Computed values

| Formula | System | Functional | Remark | Result |
|---|---|---|---|---|
| cathodic reaction of [GeCl(OH)4]⁻ with 2 H⁺ and 2 e⁻ to give [GeCl(OH)2]⁻ and 2 H2O in aqueous media | - | r2SCAN-D4/SMD//B3LYP-D4 with no outer waters | the same calculation in ωB97M-V/SMD missed its lab check; the method's mean absolute error on like measurements is 0.26 V | standard reduction potential vs SHE -0.23 V |
| slab model of the tetragonal HfO2 (101) surface (P42/nmc, free-standing, 6 cation layers) | indexed using lattice constants 3.6 × 3.6 × 5.2 Å, uncoated, 1 V_O and 2 Hf-site In per lateral cell of 45 Å², dopants confined to the second cation plane from the top | one-shot HSE06 on r2SCAN+rVV10 orbitals and geometries | the same calculation in r2SCAN+rVV10 missed its lab check; the doped film is only metastable; the doped film is only metastable with the dopants in the middle; includes a rearrangement of a face with the dopants in the middle | segregation energy from the film's middle (negative if favorable) -0.398 eV per In |
| lone Bi adatom on stepped Ir(111) at the B step (triangular microfacet) | - | transition-state theory on RPBE with r2SCAN+rVV10's prefactor | the same calculation in r2SCAN+rVV10 missed its lab check on barriers | rate per path of descending the step by a hop (25 °C) 1100 s⁻¹; rate per path of descending the step by a hop (100 °C) 75000 s⁻¹; rate per path of descending the step by a hop (250 °C) 9.4e+06 s⁻¹; rate per path of descending the step by a hop (400 °C) 1.4e+08 s⁻¹ |
| 6-fold site of α-AlF3(01-12) | reaction Al(OH)2* + F* → Al vacancy + AlF(OH)2(g) at a top Al atom (originally bonded to 6 F), 1.92 nm² surface cell | rev-vdW-DF2//r2SCAN+rVV10 | not checked against measurements | desorption energy of the etch product 5.57 eV |